[r2SCAN on HSE06 geometries] monoclinic HfO2, Sc_Hf-Sn_Hf pair, charge state 0, total spin 1/2, approximate point group C1: spin population summed over all Hf atoms = -0.04 electrons, spin population summed over all O atoms = 1.05 electrons, spin population summed over all Sc atoms = -0.01 electrons, spin population summed over all Sn atoms = 0.00 electrons
[optB88-vdW//rev-vdW-DF2] cyclo[CCHCHCHCH] adsorbed on Si-terminated IrSi(011) (axes b < a < c) precovered with 15.3 Si per nm², slab area 1.57 × 10⁻¹⁴ cm² per cell (remark: the same calculation in rev-vdW-DF2 missed its lab check on clean surfaces; the surface itself rearranges; an adsorbed state may be short-lived; the layer is metastable): E_f (vs. CH4(g), H2(g)) = 5.01 eV, ΔΔE_ads vs. clean surface (positive = weaker binding) = -0.64 eV
[DFT-LDA] ZrO2:(Si,Sn) in the polar Pca2₁ phase, on 3.12% and 3.12% of cation sites respectively, no applied stress, one quasirandom Zr30SiSnO64 supercell, single-domain homogeneous reversal, Pbcm-mediated, O crossing from one side of the cation planes to the other (remark: not checked against measurements): barrier height for polarization switching = 137.0 meV per formula unit, energy offset of the reversed-polarization state from the starting state, without dopant migration = 3.5 meV per formula unit, half the switched polarization along c = 78.3 μC cm⁻²
[HISS] near-interface N dangling bond back-bonded to two Si for Si3N4 on polar Al0.25Ga0.75N faces, 5.4 Å into the a-Si3N4 layer from interface 1 with the (0001) metal face of Al0.25Ga0.75N (remark: one site in one model; the same calculation in HSE06 missed its lab check): trap energy E_T − E_V for the +1/0 transition, with respect to the Al0.25Ga0.75N valence band = 2.09 eV, trap energy E_T − E_V for the 0/-1 transition, with respect to the Al0.25Ga0.75N valence band = 2.39 eV
[DD-RSH-CAM] ordered Ga0.875Al0.125As [F-43m], point defect Si_i, alloy with an ordered atomic arrangement (remark: a further charge may be stable; a charge may not be stable; a lower state may be missing; the guest may have taken a host atom's site; this method missed its lab check): most positive thermodynamically stable charge state = 4 e
[transition-state theory on RPBE with r2SCAN+rVV10's prefactor] a single W adatom on two layers of pseudomorphic Nb on Ta(110) (remark: not checked against measurements; the added element's arrangement is assumed): single-path hopping rate in the most favorable direction at 25 °C = 8700 s⁻¹, single-path hopping rate in the most favorable direction at 100 °C = 390000 s⁻¹, single-path hopping rate in the most favorable direction at 250 °C = 3.1e+07 s⁻¹, single-path hopping rate in the most favorable direction at 400 °C = 3.4e+08 s⁻¹
[r2SCAN-D4//ωB97X-D3(BJ)] gaseous AsMe2(NEtMe), name: (ethylmethylamino)dimethylarsine (remark: not checked against measurements): vertical IE = 7.62 eV, adiabatic ionization energy = 6.96 eV
[r2SCAN+rVV10//rev-vdW-DF2] MoO2I2* → MoO2I* + I* on Mo(321) precovered with 12.6 NH/nm², slab area 1.11 × 10⁻¹⁴ cm² per cell (remark: the same calculation in rev-vdW-DF2 missed its lab check on clean surfaces' barriers; it may split as it lands): activation energy (E_a) relative to the adsorbed reactant state = 0.52 eV
[HSE06-D3//r2SCAN+rVV10] Ta(NMe2)5 adsorbed on hydroxylated bixbyite In2O3(111), with 3.4 bridging OH per nm², coverage 0.56 per nm², intact (remark: not checked against measurements; the gap nearly closes, so it's sensitive to the cell and method; a bond of the surface opens): adsorption energy E_ads (negative = exothermic) = -1.52 eV
[r2SCAN + transition-state theory with a kT/h prefactor] an N vacancy near the interface of SiO2 on GaN(1-100), 6.2 Å into the GaN from interface 1, total charge +2, reaction: H in the N vacancy → the vacancy + H on a nearby anion (remark: one path at one site in one model; a higher saddle may be missing; not checked against measurements): log10 k_f (k_f in s⁻¹, ZPE-corrected) at 125 °C = -14.8, log10 k_f (k_f in s⁻¹, ZPE-corrected) at 400 °C = -3.2, log10 of the backward rate constant in s⁻¹, including ZPE correction, at 125 °C = 2.2, log10 of the backward rate constant in s⁻¹, including ZPE correction, at 400 °C = 6.8
[TASK on r2SCAN geometries] MgZnO2:Al (space group Pmc2₁) with Al substituting 12.5% of Mg, [Al_Mg] = 2.6×10²¹ cm⁻³, non-SOC calculation, ordered alloy host at its undoped r2SCAN lattice constants, periodic neutral impurity array (remark: not checked against measurements): valence-band shift ΔE_v relative to the undoped crystal, aligned at the host cores = -0.113 eV, spectral weight retained by the valence band edge = 93 %, fraction of the valence band edge state on aluminum = 0.2 %, dopant-induced CB edge shift (host-core reference) = -0.313 eV, Bloch spectral weight of the CB edge = 98 %, projection of the CBM state onto Al = 2.0 %
[r²SCAN] 3C-SiC [F-43m], Cu on Si's site, net spin 3 μB at charge 0 and 2 μB at charge -1 (remark: the spin is unsure): generalised configuration coordinate offset ΔQ between the 0 and -1 charge states = 0.77 amu^½ Å, max. atomic displacement, 0/-1 = 0.06 Å
[r2SCAN+rVV10] NiF2 surface with (110) orientation, reaction Ni(py)2* + 2 F* → Ni vacancy + NiF2(py)2(g) (py = pyridine) at a top Ni atom (originally bonded to 5 F), periodic surface cell, 1.20 nm² in area (remark: not checked against measurements; a state may be metastable; a structure isn't fully relaxed; another spin state is close in energy): desorption energy of the etching product = 5.14 eV
[ωB97M-V/SMD//B3LYP-D4] the second transition state in the aqueous cleavage of the Si-O bond of Si(OH)3-OSi(OH)3 (a cluster model of SiO2) by H3PO4, 6 further explicit waters, etchant at 1 mol/L, associative path; at this point: Si-O breaks and H transfer: bond order (Wiberg) of the Si–O linkage to the departing fragment = 0.38, intrinsic atomic orbital (IAO) charge on the Si center = 1.87 e, charge of the departing O atom in the intrinsic atomic orbital basis = -0.93 e
[r²SCAN] TaN (tantalum nitride) [P-62m], one I atom captured by the Ta monovacancy, most favorable of the nonequivalent Ta sites, I surrounded by 3 N and 1 Ta, counting the cost of creating the vacancy, I supplied by HI with H2 evolution, Ta chemical potential from its elemental phase (remark: not checked against measurements): E_sol (no ZPE) = 8.42 eV, dissolution energy including zero-point vibrational energy = 8.43 eV
[LC-ωPBE-D3(BJ)/SMD//B3LYP-D4] oxidation of the Si-Si bond of Si(SiH3)2F-SiH3 (Si cluster model) by H2O2(aq) with F⁻(aq), microsolvated by 3 additional waters, 1 M etchant with its components preassociated, oxidation via a stepwise route (remark: this method missed its lab check): activation free energy at 25 °C (largest rise from the reactants or any earlier minimum) = 66.0 kJ mol⁻¹, base-10 logarithm of the per-bond Eyring rate in s⁻¹ at 25 °C and a pre-associated etchant concentration of 1 mol L⁻¹ = 1.2
[HISS] In on Si's site near the interface of amorphous SiO2 on amorphous InGaZnO4 (model 2), 1.6 Å into the amorphous SiO2 from interface 1, at a site bonded to 4 O (remark: one site in one model; shallow levels aren't counted): Fermi-level-independent charge state in the band gap of amorphous InGaZnO4 = -1 e
[r²SCAN] bulk diffusion of Ga in fcc Ir (remark: this method missed its lab check): Q_d, including any defect formation = 3.95 eV
[ωB97X-D3(BJ)] gas-phase protolysis Hf(N(CH3)2)4 + CH3CH(CH3)OH → Hf(CH3CH(CH3)O)(N(CH3)2)3 + HN(CH3)2: Δ‡S at 298 K and 1 bar (singlet PES, referenced to separated reactants) = -202.7 J/(mol K), ZPE contribution to ΔH‡ relative to the separated reactants on the singlet surface = -0.9 kJ mol⁻¹
[r2SCAN with HSE06 band edges] hafnon (HfSiO4), point defect Pt_Hf, under the most favourable growth conditions for the dopant, Δμ_Pt = 0 eV and Δμ_Hf = -9.45 eV relative to the elemental phases (remark: an unsure finite-size correction; not checked against measurements): E_f(q = -4, E_F = E_VBM) = 21.68 eV
[RPBE//r2SCAN+rVV10] (0001) face of β-Si3N4 carrying 6.0 Si–H and 6.0 NH per nm², etch step (*N)2(*NH)SiH + HF(g) → (*N)(*NH)SiHF + *NH (HF breaking the Si-N back bond (to *N)), simulation box with 1.50 nm² in-plane area (remark: r2SCAN+rVV10 missed its lab check on barriers): E_act (adsorbed reactants → TS) = 0.91 eV, relative TS energy (separated reactants = 0) = 0.78 eV, reverse activation energy = 0.20 eV
[HSE] rutile TiO2 [P42/mnm], point defect Mn_Ti, charge -2, spin 5/2, about D2h symmetry, nucleus: Ti with 6 O at 1.87 to 1.99 Å, 3.56 Å from the atom with the most spin, mean of 4 alike (remark: hardly checked against measurements for such a metal): ⁴⁷Ti isotropic hyperfine coupling constant = 0.28 MHz, ⁴⁷Ti anisotropic hyperfine coupling b (A∥ = a + 2b) = -0.14 MHz
[LC-ωPBE-D3(BJ)/SMD//B3LYP-D4] In–O bond cleavage in InF2(H2O)-OIn(OH)2(H2O) (a cluster model of In2O3) by HF2⁻ in aqueous solution, 3 additional explicit water molecules, 1 M etchant, pathway in which the metal first binds the incoming group (remark: this method missed its lab check; in ωB97M-V/SMD it lies below a neighboring minimum, so is no barrier from that side; includes the metal's uptake of water; the metal may hold too few waters; forms with a further bridge, which can be much lower, were left out): Gibbs free energy of TS3 (2 H transfers) relative to the separated reactants at 25 °C = -49.9 kJ mol⁻¹
[rev-vdW-DF2] bare (0001)-oriented Ru, band of the skeletal bend at CH bonded to two C and Ru (mixed with the skeletal bend at CH bonded to two C and two Ru; antisymmetric Ru-C stretch of CH bonded to two C and Ru; the 4th highest in wavenumber of 4 such; one mode per cell) at the reacting site after the step RuCp2 → C10H9Ru* + H* (RuCp2 dissociates at a C-H bond of a ring), computational cell 1.0 nm² in area (remark: such values missed their lab check in r2SCAN+rVV10; the product may have lower forms): vibrational frequency in the harmonic approximation = 546 1/cm
[DD-PBE0 on HSE06 geometries] ordered Hf0.5Zr0.5O2 [Pc], point defect Y_Zr, polar orthorhombic phase, Hf and Zr in alternate (001) planes, charge 0, spin 1/2, about C1 symmetry, nucleus: Hf with 7 O at 2.03 to 2.28 Å, 4.53 Å from the atom with the most spin (remark: a lower, rearranged state exists; the isotropic part lacks core polarization): isotropic component of the ¹⁷⁷Hf hyperfine tensor = 1.43 MHz, ¹⁷⁷Hf dipolar HFC A_dip (A∥ = A_iso + 2A_dip) = 2.04 MHz
[CCSD(T)//ωB97X-D3(BJ)] Cl atom loss from gaseous CrOCl4 to form CrOCl3 (remark: not checked against measurements; some of this molecule's thresholds have a large triples correction): BDE at 0 K = 0.48 eV
[rev-vdW-DF2] bare SnO2(110) in the rutile structure, ordered monolayer of the carboxylic acid C12H25NO2 (R-COOH → RCOO* + H*, R = 11-aminoundecyl, H* on a surface anion), surface density 4.66 molecules per nm², 2 in each cell (remark: this kind of calculation missed its lab check; sensitive to the slab's thickness; not every molecule is bonded to the surface; protons moved, so the layer isn't quite the equation's product): z_max(molecules) − z_max(uncoated surface), excluding H atoms = 13.8 Å
[HSE06 ΔSCF on r2SCAN+rVV10 geometries] α-cristobalite SiO2(101) with 4.9 single silanols per nm², O atom (in C5H5O3Ru; bonded to O and C; one of 2 alike) of the adsorbed product of the step O-Ru(C5H5)* + O3 → O-Ru(C5H5O3)* (earlier: RuCp2 binds at O-H and loses Cp as CpH), coverage 0.61 per nm² (remark: its lab check passed, but had no case like this; the product may have lower forms): O 1s binding energy (referenced to the vacuum level of the adsorbate-free surface, calibrated to one measured line) = 539.30 eV, ΔBE(O 1s) vs. the substrate peak = 1.35 eV
[HSE06-D3(BJ)//r2SCAN+rVV10] Ge(100)-(2×1), with one H on each dimer atom, etch step (*Ge)2(*GeH)Ge• + SF4(g) → (*Ge)2(*GeH)GeF + SF3(g) (the dangling bond taking F from SF4), 1.28 nm² cell (remark: not checked against measurements; its electronic state is in doubt): final-state energy relative to the separated reactants (products still adsorbed) = -0.94 eV
[rev-vdW-DF2] Si0.5Ge0.5(100)-(2×1):H (one H bonded to each dimer atom), band of the antisymmetric C-H stretch of CH3 bonded to N (the lower in wavenumber of 2 such; 5 modes per cell) at the reacting site after the step Si-H* + Hf(NEtMe)4 → Si-Hf(NEtMe)3* + HNEtMe, computational cell 1.2 nm² in area (remark: one random arrangement of the alloy; the product may have lower forms): average interatomic distance in the bonds that stretch = 1.109 Å
[harmonic transition-state theory on rev-vdW-DF2] the reaction Ni(CH2CHCH2)(Cp)* + H* → Ni(CH2CHCH2)* + CpH* on Si-terminated NiSi2(111) precovered with 5.2 H per nm², 1.15 nm² cell (remark: this method missed its lab check on clean surfaces' barriers; the barrier may be too high, as the path starts above the reactants' lowest state; the barrier may be too low, as DFT didn't follow the whole path; a lower path may have been missed; DFT didn't follow the whole path; may be too fast, as any rise to the separated fragments isn't counted): lg(k_f/s⁻¹) at 200 °C, site-normalised, unit coverages = 2.2, lg(k_f/s⁻¹) at 300 °C, site-normalised, unit coverages = 4.2, lg(k_f/s⁻¹) at 400 °C, site-normalised, unit coverages = 5.6
[r2SCAN+rVV10//rev-vdW-DF2] the reaction CH2CCHCCH* → CH2CCH* + CHC* on Al-terminated NiAl(100) (remark: not checked against measurements): reaction energy relative to isolated adsorbed species, without coadsorbate interactions = -0.25 eV